* hydroxylated α-cristobalite SiO$_{2}$(101) (single silanols, 4.9 OH/nm²), C atom (in C8H18MoN2; bonded to N and 3 C; one of 2 alike) of the adsorbed product of the step O-Mo(NtBu)2(NMe2)* + H → O-Mo(NtBu)2* + HNMe2 (earlier: Mo(NtBu)2(NMe2)2 binds at O-H and loses NMe2 as HNMe2), coverage 0.61 per nm²: PBEsol ΔSCF on r²SCAN+rVV10 geometries (remark: its lab check passed, but had no case like this; the product may have lower forms) core-level C 1s binding energy (from the vacuum level of the adsorbate-free surface, calibrated to one measured line) 291.23 eV
* polar orthorhombic (Pca21) Hf0.5Zr0.5O2 with Ce on 6.25% of the cation sites, (111) film at +1% biaxial strain, one quasi-random Hf15Zr15Ce2O64 cell, uniform polarization reversal with oxygen crossing the cation planes, through Pbcm: HSE06 on r²SCAN+rVV10 geometries (remark: not checked against measurements) switching barrier 185.1 meV per formula unit
* wurtzite-type AlN with In substituting 25% of the cations in c-axis-oriented columns, stress-free, Al36In12N48 cell: DFT-PBEsol (remark: the same calculation in r2SCAN+rVV10 missed its lab check) electromechanical coupling kt² 5.9 %
* reaction Ru(C6H6)(chd)* → Ru(cyclo[CCHCHCHCHCH])(chd)* + H* on Ru(0001) precovered with 3.8 CO per nm², 1.59 nm² cell, chd: 1,3-cyclohexadiene: harmonic transition-state theory on RPBE//rev-vdW-DF2 log10 of the backward rate constant in s⁻¹ (300 °C, per site at unit coverages) -2.0
* β-Si$_{3}$N$_{4}$, substitutional oxygen impurity at the nitrogen site (O$_\text{N}$), on the N site with 3 Si neighbours at a mean 1.74 Å, net spin 1 μB at charge -2 and 0 μB at charge -3, in a metastable form at charge -2: hybrid DFT (HSE06) (remark: it has rearranged away from the named sites; one charge is never the lowest (negative U); such values missed their lab check) emission width at 0 K (electron capture at charge -2) 0.61 eV, emission width at 0 K (hole capture at charge -3) 0.60 eV
* ZnSe (F-43m), I on Se's site at the intrinsic stacking fault on (111), charge +1: PBEsol on r²SCAN geometries (remark: not checked against measurements) segregation energy (on the site nearest the fault plane, negative if bound, from the side of the polar fault on which the guest's energy is lower) -0.013 eV, segregation energy (on the lowest site near the fault, negative if bound, from the side of the polar fault on which the guest's energy is lower) -0.014 eV
* O at the coincidence interface of Mo(110) with N-terminated WC-type TaN(0001), most stable site, one solute atom per 1.05 nm², matched at 15:14 surface cells, rotated by 0.4°, TaN strained by 1.4% and -0.7%: DFT (r2SCAN) (remark: an idealized interface, with no sites tried inside the TaN) shortest O-Mo distance from the solute 2.01 Å, shortest O-N distance from the solute 2.75 Å, Bader charge of the O solute -1.23 e, Voronoi volume of the O solute 10.2 Å³
* polar o-HfO$_{2}$ with 6.25% of the cations replaced by Sr and 3.12% of the O sites left vacant as compensation, (001) film at 0% biaxial strain, one quasi-random Hf30Sr2O62 cell: r²SCAN+rVV10 mean Born effective charge of Sr 2.65 e, mean Born effective charge of Hf 5.14 e, mean Born effective charge of O -2.57 e